DFT results

We ran r²SCAN+rVV10 on Pnma CaZrO3(001) on F-43m CdTe(110) and found that its ideal work of separation (W_sep) is 0.501 J m-2, its closest atomic contact across the interface is 2.23 Å and its interface dipole (ID) is -0.751 eV.
We ran r²SCAN+rVV10 on fcc Al(110) on a hexagonal Zr5Si3(10-10) substrate, coincidence cell 3 and found that its ideal work of separation (W_sep) is 3.26 J m-2, its closest atomic contact across the interface is 2.42 Å and its ΔΦ (Al relative to Zr5Si3) is 0.526 eV.
We ran r²SCAN+rVV10 on tetragonal TiAl3(112) on a hexagonal Ti5Si3(10-10) substrate, coincidence cell 2 and found that its ideal work of separation (W_sep) is 3.42 J m-2, its closest atomic contact across the interface is 2.48 Å and its ΔΦ (TiAl3 relative to Ti5Si3) is 0.537 eV.
When trigonal TiS2(0001) on a rhombohedral Bi2Te3(0001) substrate is calculated with r²SCAN+rVV10, the ideal work of separation (W_sep) is 0.281 J m-2, the closest atomic contact across the interface is 3.40 Å and the interface dipole (ID) is 0.726 eV.
We ran r²SCAN+rVV10 on orthorhombic LaInO3(100) on a tetragonal SnO2(100) substrate and found that its ideal work of separation (W_sep) is 2.13 J m-2, its closest atomic contact across the interface is 2.03 Å and its interface dipole (ID) is -2.23 eV.
When monoclinic MoO2(10-1) on a fcc Pt(111) substrate is calculated with r²SCAN+rVV10, the ideal work of separation (W_sep) is 2.03 J m-2, the closest atomic contact across the interface is 2.01 Å and the ΔΦ (MoO2 relative to Pt) is -1.04 eV.
When orthorhombic Co2Si(100) on a hexagonal Ru(10-11) substrate, coincidence cell 2 is calculated with r²SCAN+rVV10, the ideal work of separation (W_sep) is 4.92 J m-2, the closest atomic contact across the interface is 2.20 Å and the ΔΦ (Co2Si relative to Ru) is -0.997 eV.
We ran r²SCAN+rVV10 on P-3m1 SnS2(0001) on P63/mmc BaAgSb(0001) and found that its ideal work of separation (W_sep) is 0.757 J m-2, its closest atomic contact across the interface is 3.09 Å and its interface dipole (ID) is 3.73 eV.
We ran r²SCAN+rVV10 on Au(111) on top of Mo-terminated MoC(0001) and found that its separation work is 4.06 J m-2, its work of adhesion (limited to the metal's work of cohesion) is 2.45 J m-2, its angle of contact is 0 deg and its interface spacing is 2.25 Å.
When tetragonal MoSi2(110) on a monoclinic InGa3N4(010) [wurtzite (11-20)] substrate is calculated with r²SCAN+rVV10 (remark: this method failed a lab check: work of separation), the ideal work of separation (W_sep) is 1.91 J m-2.
When tetragonal Zr2Ni(101) on a cubic TaN(100) substrate is calculated with r²SCAN+rVV10, the ideal work of separation (W_sep) is 3.31 J m-2, the closest atomic contact across the interface is 2.07 Å and the ΔΦ (Zr2Ni relative to TaN) is 0.660 eV.
When P-3m1 Nd2O2Se(01-11) on P42/mnm SnO2(100) is calculated with r²SCAN+rVV10, the ideal work of separation (W_sep) is 0.905 J m-2, the closest atomic contact across the interface is 2.05 Å and the interface dipole (ID) is -1.15 eV.